Calculated properties

- TiAl2Si (I4/mmm), (110) surface: r²SCAN surface energy σ 1.49 J/m²